DFT results

tetragonal AlGa2N2P in I-4m2; DFT-r2SCAN; cell volume per atom: 13.5 A^3/atom